{"compound": "L12 Fe₃Ge", "system": "Ru(Ge), 1 out of 8", "method": "r2SCAN", "remark": "doubtful: the k-mesh, or the interpolation on it, may be too coarse", "net spin moment of the cell [μB]": 62.72}